First-principles data

A surface Cu atom (bonded to 9 Cu, and to Ge of the adsorbate; level with the adsorbate-free surface's top heavy atom; one of 2 alike) beside reacted GeH4 (split into GeH3 (on Cu) and H (on Cu)) on bare Cu(111) (coverage 1.14 per nm²) was studied in RPBE ΔSCF on r2SCAN+rVV10 geometries (remark: its lab check passed, but had no case like this; other products may be lower), where its binding energy E$_b$ of the copper 2p3/2 level with respect to the Fermi energy after calibration to one experimental line equals 932.72 eV and its copper 2p3/2 core-electron binding energy shift (ΔCEBE) from the same level in the substrate equals -0.09 eV.